First-principles data

PBEsol on r²SCAN+rVV10 geometries predicts that SrZrO3 (perovskite, 8 f.u.) with In-for-Zr substitution (×1) and interstitial H (×1) (lowest-energy configuration found, zero stress, space group P1, pseudocubic axes with a ≤ b ≤ c) (remark: not checked against measurements) has a mean Born effective charge of In along a of 3.73 e, a mean Born effective charge of In along b of 3.78 e, a mean Born effective charge of In along c of 3.43 e, a mean Born effective charge of O along a of -2.72 e, a mean Born effective charge of O along b of -2.71 e and a mean Born effective charge of O along c of -2.67 e.